Calculated properties

[GGA-PBEsol] orthorhombic manganese arsenide in Pnma, -0.5% equibiaxial strain in (001): unit cell dimension a = 5.393 Å, b-axis lattice constant = 3.356 Å, lattice parameter c = 5.993 Å, ρ_calc = 7.953 g/cm³, average nearest-neighbor distance ⟨d_NN⟩ = 2.331 Å, smallest first-neighbour distance of arsenic = 2.331 Å [experiment: unstrained MnAs (P63/mmc): density 6.18 g/cm³]
[vdW-DF-cx] BaTi2HfO6 in R32: magnetic moment = 0.16 μB/atom
[r²SCAN] trigonal SiTiW in P3m1: cell volume per atom = 16.0 Å³/atom
[PET-OMat-S (machine-learned potential)] orthorhombic Si4TaV2W in Pmmm, pressurized to 4 GPa: cell volume per atom = 13.8 Å³/atom
[r²SCAN] SrFeNO2 in P4/mmm (remark: doubtful: it includes the strain energy of another functional's geometry): E_form = -1.38 eV atom⁻¹
[PET-MAD-S 1.6 (machine-learned potential)] tetragonal As2MgNa2Zn in P-4m2, -2% equibiaxial strain in (001) (remark: without LO-TO splitting): ω_max(Γ) = 322 cm-1
[GGA-PBE] trigonal Al2As3Ga in P3m1, +1.2% equibiaxial strain in (0001): cell volume per atom = 24.1 Å³/atom
[r²SCAN] orthorhombic GeO4W in Pnna, -0.5% equibiaxial strain in (010): elastic strain energy = 0.563 meV/atom, half-trace of the in-plane stress tensor (compression negative) = -1.002 GPa
[EAM (force field)] Co9Ag in Amm2: bulk modulus = 175 GPa
[LDA] tetragonal Co4Nb3Ti in P4/mmm, +2% equibiaxial strain in (001): D(E) averaged from about 0.2 eV below to about 0.2 eV above E_F = 1.630 states/eV per atom, max. atomic spin moment m_s = 0.007 μ_B
[HSE06@PBE] beta-tridymite silicon dioxide: computed electronic band gap = 7.14 eV [experiment: SiO2 (phase not stated): band gap 9.0 eV (indirect)]
[GGA-PBEsol] In2B2PAs3 in Pmm2: cell volume per atom = 19.4 Å³/atom
[MACE-MPA-0 (machine-learned potential)] monoclinic AlAs3In2 in Cc: E_form = -0.32 eV atom⁻¹
[GGA-PBE] trigonal CNbTi in P3m1, -0.5% equibiaxial strain in (0001): out-of-plane strain normal to (0001) = 0.251 %
[GGA-PBE] cubic GeTa in F-43m: cell volume per atom = 25.0 Å³/atom
[r²SCAN] L12 scandium trialuminide in Pm-3m: cell volume per atom = 17.1 Å³/atom